[rev-vdW-DF2] In in place of one Ti atom 1.1 Å below the Si/Ti-terminated Ti5Si3(0001) surface: height h of In above the top atoms of the bare surface = -0.80 Å, off-centre displacement of the indium atom = 0.33 Å, r(In–nearest Si) = 2.61 Å, r(In–nearest Ti) = 2.93 Å, Bader net atomic charge Q(In) = 0.09 e, largest atomic displacement in the host lattice = 0.19 Å